First-principles data

According to HSE06, Ni substituting for Hf in hafnon (hafnium silicate) (minimum-energy configuration at every charge state) (remark: not checked against measurements) has a relaxation volume in charge state 0 of 2.3 Å3.

At the r²SCAN on r²SCAN+rVV10 geometries level, the reaction Se-Se + H2 → Se-H + H-Se of one molecule with one Se-Se bond in As2Se3 in non-crystalline form (representative 2.36 Å Se–Se bond, attacked Se with 1 Se + 1 As neighbours, leaving Se with 1 Se + 1 As at 108° to the bond) (remark: the same calculation in r2SCAN+rVV10 missed its lab check on reaction energies; a learned potential made the glass) shows a ΔE_r with respect to the isolated gas molecule and the empty glass host (exothermic if < 0) of 0.24 eV.